At the WC level, a neutral vacancy on the O sublattice (next to 1 Li and 3 Mn) in rhombohedral Li2 Mg1 Mn3 O8 [R-3m] (supercell size: 28 atoms, reference: pure elements) (remark: doubtful: it includes the strain energy of another functional's geometry) shows a ΔEf of 3.99 eV. According to MACE-MPA-0 (machine-learned potential), a neutral As-on-B antisite in cristobalite-type BAsO4 [I-4] (30-atom cell, from the pure elements) has a ΔEf of 4.78 eV.